According to HSE06, Li3As (P63/mmc, no. 194) (temperature: 300) has a lattice thermal conductivity along the c axis at 300 K (BTE, HSE06) of 3.30 W/m-K.